First-principles data

| compound | case | functional | remark | transition-state energy referenced to the reactants at infinite separation [eV] | energy barrier with respect to the adsorbed state [eV] | change in transition-state energy due to the inhibitor (inhibited − uninhibited, most favorable site on each) [eV] | reaction energy before product desorption, relative to the separated reactants [eV] | net reaction energy with reactants and products at infinite separation [eV] |
|---|---|---|---|---|---|---|---|---|
| amorphous HfO₂ with a surface F density of 6.7 nm⁻² | reaction F* + HfCl4 → Cl* + HfFCl3 at a full inhibitor layer of aniline (bound by aniline → aniline*; 3.3 per nm²), less one molecule per cell,, surface cell area 1.19 nm² | HSE06-D3(BJ)//r2SCAN+rVV10 | not checked against measurements; one patch of a glass that a learned potential made; the slab has a lower form | -1.63 | 0.02 | -0.33 | -2.56 | -0.17 |